Al$_{3}$MgSr$_{2}$ [Cm, no. 8] was studied in HSE06, where its formation energy equals -0.22 eV per atom.
Within PBEsol, CdSe [R3m] is found to have an elastic Debye temperature of 180.2 K. Measurements on CdSe (P63mc) find a Debye temperature of 181 K.
V3Fe [Pm-3n] was studied in r2SCAN, where its density equals 7.031 g/cm³, its mean distance to the nearest neighbour equals 2.378 Å, its lattice constant a equals 4.619 Å and its mean distance from the Fe site to its 12 nearest neighbours equals 2.582 Å.
AlPrBaO$_{4}$ [Cmcm, no. 63] was studied in r2SCAN, where its volume equals 13.3 Å³ per atom.
Within r2SCAN+D3(BJ), C$_{4}$H$_{4}$S$_{2}$ [P2$_{1}$, no. 4] is found to have a computed band gap of 2.00 eV.
Au$_{8}$Pt [I4/mmm, no. 139] was studied in PET-OMAD-S (machine-learned potential), where its shear modulus (Hill average) equals 23.03 GPa, its Young's modulus (Hill average) equals 66.19 GPa, its elastic constant C11 equals 211.7 GPa, its elastic constant C12 equals 149.4 GPa, its elastic constant C13 equals 164.4 GPa and its elastic constant C33 equals 195.2 GPa.
Within OFR2, CoIn2 [Fm-3m] is found to have a formation energy of 0.05 eV per atom.
Within LDA, NaHF2 [R-3m] is found to have an elastic Debye temperature of 310.6 K.
Ni$_{4}$PtCoMn$_{6}$ [Amm2, no. 38] was studied in r2SCAN, where its volume equals 12.8 Å³ per atom.
Within PBEsol, Zn$_{4}$MgSe$_{4}$Te [Imm2, no. 44] (-1.2% biaxial strain in the (001) plane) is found to have an energy relative to the unstrained cell of 1.673 meV/atom and a mean in-plane stress, positive in tension of -0.848 GPa.
Within MACE-MPA-0 (machine-learned potential), a 2D sheet of AlSe (+2% biaxial strain in its plane) is found to have an energy relative to the unstrained cell of 5.815 meV/atom and a mean in-plane stress, positive in tension of 1.461 N/m.
SnInCd$_{2}$ [P2$_{1}$/m, no. 11] was studied in HSE06, where its density of states within about 0.4 eV of the Fermi level equals 0.384 states/eV per atom.
Al$_{4}$GaN$_{2}$P$_{3}$ [I$\bar{4}$m2, no. 119] (+1% uniaxial strain along [001]) was studied in r2SCAN, where its computed band gap equals 0.17 eV.
Within MGGAC, HgAgKS$_{2}$ [P1, no. 1] (remark: doubtful) is found to have a hole mass (harmonic mean over directions) of 0.558 m_e.
Within MACE-MPA-0+D3(BJ) (machine-learned potential), CrCs$_{4}$Te$_{4}$ [I$\bar{4}$2m, no. 121] is found to have a volume of 47.5 Å³ per atom.
Within PBEsol, Mn3FeCo4 [P4/mmm] (remark: without LO-TO splitting) is found to have a highest zone-center phonon frequency of 314 cm⁻¹.